compound, space group, system, theory, result
BaRh2GaAs, #107, "mercury at the gallium position (Hg_Ga), site fraction 1/5", HSE, DOS within ~0.4 eV of E_F 0.232 states/eV per atom
La2Pd4Sb3As, #115, "neutral antimony on the palladium site (Sb_Pd) (site 3 of 3), calculated in a cell of 30 atoms", GGA-PBEsol, DOS within ~0.4 eV of E_F 0.438 states/eV per atom
PtPdSn4, P4/mmm, -, r²SCAN+D3(BJ), DOS within ~0.4 eV of E_F 0.352 states/eV per atom
Ir2Al3, #164, -, r²SCAN, DOS within ~0.4 eV of E_F 0.469 states/eV per atom
LiMgPdSn-type TiFeCoSn, -, "neutral tin on the cobalt site (Sn_Co), calculated in a cell of 32 atoms", AM05, DOS within ~0.4 eV of E_F 0.644 states/eV per atom; near-E_F spin polarization 33.87 %; total magnetization of the cell 9 Bohr magnetons; max. atomic spin moment m_s 1.080 Bohr magnetons
V6GeSb, #200, "silicon at the germanium position (Si_Ge), site fraction 1/4", HSE, DOS within ~0.4 eV of E_F 0.675 states/eV per atom
MgPd14Sb, #123, "indium at the palladium position (In_Pd) (site 1 of 5), site fraction 1/28", vdW-DF-cx, DOS within ~0.4 eV of E_F 1.056 states/eV per atom
WTiMo2S8, Pmm2, "Sb substituting for Mo (site 2 of 2), 1 in 4", HISS, DOS within ~0.4 eV of E_F 0.139 states/eV per atom
SrMo6PS7, R-3, far pair, DFT-LDA, DOS within ~0.4 eV of E_F 0.510 states/eV per atom
MoRh7, #225, -, HSE, DOS within ~0.4 eV of E_F 0.769 states/eV per atom
CaLa2Si2, P4/mbm, "neutral Si vacancy, 30-atom cell", HSE, DOS within ~0.4 eV of E_F 0.362 states/eV per atom
Heusler ScCu2Ga, Fm-3m, "W substituting for Sc, 1 in 8", r²SCAN+D3(BJ), DOS within ~0.4 eV of E_F 0.288 states/eV per atom
A15 V3Sn, #223, "rhodium at the tin position (Rh_Sn), with 25% rhodium", AM05, DOS within ~0.4 eV of E_F 1.271 states/eV per atom
Cu2Sb-type MnAlGe, P4/nmm, "V substituting for Mn, 1 in 8", r²SCAN, DOS within ~0.4 eV of E_F 0.332 states/eV per atom; near-E_F spin polarization 16.72 %; total magnetization of the cell 17.52 Bohr magnetons; max. atomic spin moment m_s 2.694 Bohr magnetons
Ti8C3N4, #12, -, MS0, DOS within ~0.4 eV of E_F 0.313 states/eV per atom
Mg4Ta3TiN8, #166, -, HSE12s, DOS within ~0.4 eV of E_F 0.219 states/eV per atom